## thermal ALD of Ru on Ru(0001) from Ru(C6H6)(chd), then chd, doses: 10 Pa for 2 s then 100 Pa for 10 s, with 5 s purges, chd: 1,3-cyclohexadiene
a mean-field microkinetic model on RPBE//rev-vdW-DF2 (worse than guessing on published processes) results
remark: this model missed its lab check; the model has no sink for the precursor's carbon, so any that stays limits growth; no growth of Ru, with solid C favoured; that may be false, as this functional puts deposition too far uphill
net Ru atom uptake per ALD cycle at 200 °C: 0.00 atoms/nm²
net Ru atom uptake per ALD cycle at 300 °C: 0.00 atoms/nm²
net Ru atom uptake per ALD cycle at 400 °C: 0.00 atoms/nm²

## thermal ALD of RuSi on Ru/Si-terminated CsCl-type RuSi(110) from Ru(dmbd)(CO)3, then SiH4, doses: 10 Pa for 2 s then 100 Pa for 10 s, with 5 s purges, dmbd: 2,3-dimethylbutadiene
a mean-field microkinetic model on rev-vdW-DF2 (worse than guessing on published processes) results
remark: this model missed its lab check; growth from the precursor alone may be false; the model has no sink for the precursor's carbon, so any that stays limits growth; self-limited growth, off the film's composition, with solid SiC favoured
net Ru atom uptake per ALD cycle at 400 °C: 0.80 atoms/nm²
net Si atom uptake per ALD cycle at 400 °C: 1.2 atoms/nm²